DFT results

monoclinic Cs4Cu3F10 [C2] by r2SCAN shifted to the HSE06 gap → refractive index at 589 nm at 27° to the c axis 1.52, principal refractive index at 589 nm (54° from a) 1.54, refractive index at 589 nm for light polarized along b 1.56
Li4Sr3As2P2 [Immm] by r2SCAN shifted to the HSE06 gap → refractive index along the a axis at 589 nm 3.09, refractive index at 589 nm for light polarized along b 3.07, refractive index n in the crystallographic c direction at λ = 589 nm 3.10